tetragonal Hf$_{2}$MoSi$_{2}$(101) surface (space group P4/mbm), 11.4 Å slab | TM (remark: doubtful: it includes the strain energy of another functional's geometry) | surface energy 2.9 J/m2
α-SnO (space group P4/nmm), C substituting for O, 1 in 16 | r2SCAN (remark: doubtful: the average over energy may be far from the value at the Fermi level itself, and can even change the other way) | density of states within about 0.4 eV of the Fermi level 0.103 states/eV per atom
ZrTa4C5 (space group I4/mmm), (001) surface, 11.2 Å film | optPBE-vdW (remark: doubtful: it includes the strain energy of another functional's geometry) | surface energy 1.8 J/m2
Mg4YAg (space group Pmma), Ca substituting for Mg (next to 2 Ag, 8 Mg and 2 Y), 1 in 16 | r2SCAN | density of states within about 0.4 eV of the Fermi level 0.496 states/eV per atom
tetragonal AgCu$_{3}$ (space group P4/mmm) | r²SCAN+SOC | density of states within about 0.2 eV of the Fermi level 0.291 states/eV per atom
hexagonal Mo$_{4}$GaGeC$_{2}$ (space group P-6m2) | r²SCAN+SOC (remark: doubtful: it includes the strain energy of another functional's geometry) | formation energy -0.1 eV/atom
hexagonal CrN$_{2}$(11-20) surface (space group P-6m2), 6.7 Å slab | r²SCAN+rVV10 (remark: doubtful) | largest spin moment on one atom 2.448 μB
orthorhombic ScHfIr$_{2}$ (space group Immm) | r²SCAN+SOC | density of states within about 0.4 eV of the Fermi level 0.477 states/eV per atom